DFT results

A pair made of a C dopant on a B site and a C dopant on a N site in h-BN (at the experimental lattice constants, +1 charge state, C_2v symmetry) was studied in RPBE, where its mean C–N bond length (2 bonds, defect C atom nearest to N) equals 1.380 Å and its C–C bond length at the defect equals 1.415 Å.

C on Si's site next to Ti on Si's site in β-Si3N4 [P63/m] (charge 0, Cs symmetry) was studied in HSE06 at r2SCAN's lattice, where its mean separation of the defect's carbon atom from 2 neighbouring nitrogen atoms equals 1.493 Å.